We ran r2SCAN on BiRuO3 [R3m] and found that its net magnetization is 0.20 μB per atom.
When Fe₂Pd₃Ag₃ [P4mm, tetragonal] is calculated with PBEsol, the net magnetization is 0.96 μB per atom.
We ran r2SCAN+D3(BJ)-ATM on CuScPCl [R3m, rhombohedral] (on the lattice of CuScAsCl) and found that its net magnetization is 0.11 μB per atom.
We ran optB88-vdW on Mn2Fe2N [Cmmm] (-1.5% uniaxial strain along [001]) and found that its net magnetization is 1.14 μB per atom.
We ran PBEsol on MnFe₂Ni [C2/m, monoclinic] (+1% biaxial strain in the (001) plane) (remark: doubtful) and found that its net magnetization is 0.51 μB per atom.
When Mn2CoNi [Pmmm] (at 4 GPa) is calculated with PBE, the net magnetization is 0.00 μB per atom.
We ran PBEsol+U on V₂AsPO₈ [I4̄, tetragonal] and found that its net magnetization is 0.33 μB per atom.
When FeCo₂Ni [P4/mmm, tetragonal] (-0.5% biaxial strain in the (100) plane) is calculated with PBE, the net magnetization is 1.59 μB per atom.
We ran PBE on CaMnO₂ [R3̄m, rhombohedral] (on the lattice of EuMnO2) and found that its net magnetization is 1.25 μB per atom.
When TiTaO₄ [P4̄2₁m, tetragonal] (-1.5% biaxial strain in the (001) plane) is calculated with AM05, the net magnetization is 0.16 μB per atom.
When MnFe₂ [Cmmm, orthorhombic] (+0.5% biaxial strain in the (001) plane) is calculated with LDA, the net magnetization is 1.66 μB per atom.
When V₄O₃F₉ [C2, monoclinic] is calculated with PBE+U, the net magnetization is 0.31 μB per atom.
We ran PW91 on ZrCrN₂ [P4/mmm, tetragonal] and found that its net magnetization is 0.71 μB per atom.
When V₂AlGaO₆ [R3, rhombohedral] is calculated with PBEsol, the net magnetization is 0.40 μB per atom.
When NbWV2O8 [Pmmm] is calculated with PBEsol, the net magnetization is 0.30 μB per atom.
We ran PBEsol on CoFePtNi9 [P4mm] and found that its net magnetization is 0.88 μB per atom.
We ran PBEsol on TiVP₂ [Imm2, orthorhombic] (+2.4% biaxial strain in the (010) plane) (remark: doubtful: the smearing may have much effect on the result) and found that its net magnetization is 0.00 μB per atom.
When Ca₃VCAs₂ [P6̄m2, hexagonal] is calculated with r2SCAN, the net magnetization is 0.33 μB per atom.
When TiMnCuP [I4₁/amd, tetragonal] is calculated with PBE, the net magnetization is 0.62 μB per atom.
We ran r2SCAN on CsVMo₂O₈ [P3̄m1, trigonal] and found that its net magnetization is 0.17 μB per atom.
We ran PBEsol on FeCo [Imma, orthorhombic] and found that its net magnetization is 2.20 μB per atom. When FeCo (CuZn type, Pm-3m) is measured, the saturation moment per atom is 2.35 μB (0 K, ordered state).
When T′-phase praseodymium cuprate (+2.4% biaxial strain in the (001) plane) is calculated with r2SCAN, the net magnetization is 0.54 μB per atom.
When Ti₂Ta₂Ru₅Ni [P4mm, tetragonal] is calculated with r2SCAN, the net magnetization is 0.11 μB per atom.
We ran r2SCAN on Tl₄CoO₃ [C2/c, monoclinic] and found that its net magnetization is 0.00 μB per atom.